Calculated properties

When ScMo2Re2C4 [#164] (along: 0 0 1) is calculated with DFT-r2SCAN, the theoretical tensile strength along c is 57.2 GPa and the elongation at peak tensile stress is 13 %.

When LiLaO2 [#123] (along: 0 0 1) is calculated with DFT-r2SCAN, the theoretical tensile strength along c is 52.5 GPa and the elongation at peak tensile stress is 36 %.

We ran DFT-r2SCAN on V3W2B4C3 [P-6m2] (along: 0 0 1) and found that its theoretical tensile strength along c is 62.2 GPa and its elongation at peak tensile stress is 19 %.